Computed values

InZn2La2 in Cmmm, #65
functional: r2SCAN meta-GGA
ρλ along the worst axis: 19.9 ×10⁻¹⁶ Ω m²
degree of transport spin polarisation: -4 %

YSc2PdO in P4/mmm
functional: r2SCAN meta-GGA
ρλ along the worst axis: 16.4 ×10⁻¹⁶ Ω m²
degree of transport spin polarisation: 16 %